Computed values

Q: What does LAK on r²SCAN geometries give for a Ga atom (bonded to 4 O; 3.38 Å from the defect) at interstitial H (charge +1; as a hydroxyl; nearest metals Ga at 2.3 Å, Ga at 2.3 Å, Zn at 2.5 Å, In at 2.9 Å and In at 3.0 Å) in low-density amorphous InGaZnO4 (5.53 g/cm³) (remark: such values missed their lab check; a learned potential made the glass; includes a lasting rearrangement of the glass)?
A: The ⁷¹Ga NMR quadrupolar coupling parameter C_Q is 37.8 MHz.